Simulation summary

[PBEsol] In2O3: In2O3 with 2 Sn added and 3 In removed, in charge state −1, structure af1461: ΔE vs. initial structure = -0.25 eV
[PBEsol] Ru: the Ru(0001) surface with 1 Cu, 1 O and 1 H added, structure c6e89b: ΔE vs. initial structure = -1.66 eV